Simulation summary

compound	space group	case	functional	result	measured
Zn2SSe	I-42d	-	r²SCAN	reciprocal of the direction-averaged inverse hole effective mass 0.342 m_e	-
LaCo2BC	I4mm	-	PBEsol+DMFT	largest persistent d-electron local moment in the paramagnet 0.059 μB; largest instantaneous d-electron local moment 1.430 μB; m*/m_band 1.130	-
Ba3GeO	Pm-3m	-	r²SCAN	volume per atom 31.0 Å^3/atom	-
HgGeBi2	I-42d	-	TPSS	calculated band gap 0.00 eV	-
BaCo2Ga2	I4/mmm	-	PBEsol	ΔEf -0.13 eV atom⁻¹	-
HfVTe4	P-3m1	superlattice with 1/1 periodicity	r2SCAN+D3(BJ)	c44 20.56 GPa; largest local spin magnetic moment μ_spin 1.747 μB	-
SrO2	C2/c	-	HSE06	a 7.156 Å; unit cell dimension b 3.876 Å; c 7.441 Å; theoretical density 4.345 g/cc; average nearest-neighbor distance 1.835 Å; angle between the a and c axes of the conventional cell 117.6 deg	SrO2 (I4/mmm): density 4.78 g/cm³
WMoRuRh	P4/mmm	superlattice with 2/2 periodicity	LDA	D(E) averaged from about 0.4 eV below to about 0.4 eV above EF 0.819 states/eV per atom	-